1. diamond cubic elemental silicon in Fd-3m, Cr_i, charge +1, spin 5/2, about Td symmetry, nucleus: Si with 4 Si at 2.33 to 2.35 Å, 4.8 Å from the atom with the most spin, mean of 4 alike: r2SCAN on HSE06 geometries net spin on the atom (in its Voronoi cell) 0.011 electrons
2. alpha-MoSi2 in I4/mmm, vacancy of Si: RPBE (remark: not checked against measurements) relaxation volume -3.2 Å³, slope of the formation energy with tensile biaxial strain in the (001) plane 233 meV/%, slope of the formation energy with tensile strain under uniaxial stress along [100] 88 meV/%
3. Ta2CrB2 in P4/mbm, r2SCAN structure: PBEsol + Boltzmann transport with a constant mean free path (remark: not checked against measurements) transverse orbital magnetoresistance Δρ/ρ (averaged over three axes, with field times mean free path at 100 T nm) 2.7 %, transverse orbital magnetoresistance Δρ/ρ (averaged over three axes, with field times mean free path at 1000 T nm) 79 %, longitudinal orbital magnetoresistance Δρ/ρ (averaged over three axes, with field times mean free path at 100 T nm) 1.2 %, longitudinal orbital magnetoresistance Δρ/ρ (averaged over three axes, with field times mean free path at 1000 T nm) 16 %
4. a-InGaO (In:Ga = 3:1), O atom (bonded to 3 In; 2.04 Å from the defect) at interstitial H (charge -1; as a hydroxyl; nearest metals In at 2.6 Å, In at 2.7 Å, In at 2.8 Å, In at 2.9 Å and In at 3.1 Å): DFT-r2SCAN (remark: such values missed their lab check; a learned potential made the glass; it may ionize in a larger cell; metals trap two of the electrons, and in HSE06 such forms are almost never as stable as charge +1) quadrupole coupling C_Q of ¹⁷O 3.77 MHz, field-gradient asymmetry η 0.29
5. the gas-phase dissociation As(tBu)Cl2 → AsCl2 + tBu: ωB97M-V//ωB97X-D3(BJ) (remark: not checked against measurements) bond dissociation energy at 0 K 2.47 eV
6. a-InZnO (In:Zn = 5:1), O atom (bonded to 4 In; 3.04 Å from the defect) at interstitial H (charge -1; as a hydroxyl; nearest metals In at 2.7 Å, In at 2.8 Å, In at 2.8 Å, In at 2.8 Å and In at 2.9 Å): DFT-r2SCAN (remark: such values missed their lab check; a learned potential made the glass; metals trap two of the electrons, and in HSE06 such forms are almost never as stable as charge +1; includes a lasting rearrangement of the glass) quadrupole coupling C_Q of ¹⁷O 1.42 MHz, field-gradient asymmetry η 0.63
7. SiFI3* ⟶ SiI3* + F* dissociation on the mixed Ru/Si-terminated (110) facet of RuSi (CsCl type): RPBE//rev-vdW-DF2 (remark: not checked against measurements) reaction energy (each species adsorbed separately) -0.94 eV
8. electron-induced dipolar dissociation of gaseous GaCl2(AsH3) into Cl⁻ and GaCl(AsH3)⁺: PBE0-D3(BJ)//ωB97X-D3(BJ) (remark: not checked against measurements) thermochemical threshold energy at 0 K 7.10 eV
9. YMgGa in P-62m, at the r2SCAN equilibrium geometry: LAK + Boltzmann transport with a constant relaxation time (remark: the same calculation in r2SCAN missed its lab check on Hall coefficients for a constant mean free path; the mean Hall coefficient's sign depends on the scattering that is assumed; so anisotropic that a polycrystal's value can lie far from the mean) ordinary weak-field Hall coefficient at 295 K (negative if electron-like) (field along a) -21.3 ×10⁻¹⁰ m³/C, ordinary weak-field Hall coefficient at 295 K (negative if electron-like) (field along c) 197 ×10⁻¹⁰ m³/C, ordinary weak-field Hall coefficient at 295 K (negative if electron-like) (averaged over directions) 51.6 ×10⁻¹⁰ m³/C
10. aqueous-phase scission of the gallium–oxygen bond in GaF2(H2O)-OGa(OH)2(H2O) (a molecular model for Ga2O3) by the F⁻ ion, 3 added explicit waters, c(etchant) = 1 mol/L, via initial addition of the new group to the metal: ωB97M-V/C-PCM//B3LYP-D4 (remark: this method missed its lab check; the change with temperature is unreliable; the metal has fewer neighbors than in many solids, so may react far more easily than its film; the metal may hold too few waters; ωB97M-V's barriers on metals are below measured ones; forms with a further bridge, which can be much lower, were left out) log10 of the Eyring rate per bond in s⁻¹ (80 °C, 1 mol/L of etchant) 7.5
11. tungsten hemicarbide in P-31m, Mo_W: PBEsol on r2SCAN geometries (remark: not checked against measurements) solution energy (against bulk Mo and bulk W) -0.20 eV
12. CH2CHCHC* + O* -> CHCHCHC* + OH* on Ru (10-11): rev-vdW-DF2 (remark: not checked against measurements) reaction energy (each species adsorbed separately) 0.15 eV